DFT results

Crystal & Space group & Method & Transverse speed of sound in a polycrystal [km/s] & Elastic Debye temperature [K] \\
\hline
GaAl4P2As3 & I-4m2 & DFT (PBEsol) & 3.480 & 412.6 \\
AsB4P2Sb & R3m & GFN1-xTB (tight binding) & 4.948 & 685.5 \\
RbNa2AgS2 & Pnnm & DFT (PBEsol) & 1.612 & 177.0 \\
Tl4InP3S3 & Pmm2 & PET-OMat-S (machine-learned potential) & 1.525 & 164.1 \\
Al2F9Sc & P-3m1 & SevenNet-l3i5 (machine-learned potential) & 4.654 & 646.6 \\
AgCdCuGeS3Se & P1 & DFT (PBEsol) & 2.064 & 248.7 \\
Cs2Sb2OTe3 & P1 & DFT (PBEsol) & 0.970 & 96.21 \\
AlIn2P2Sb & Cm & DFT (PBEsol) & 2.573 & 287.6 \\
ordered HgAs0.25P1.75 & P1 & PET-OMat-S (machine-learned potential) & 2.011 & 230.1 \\
Sc2InYN4 & P2/m & SG4 & 4.623 & 660.4 \\
YAlIn2F8 & P-1 & DFT (PBEsol) & 1.987 & 260.8 \\
KNaLi2Be4P4 & C2/m & LC-ωPBE & 4.701 & 611.9 \\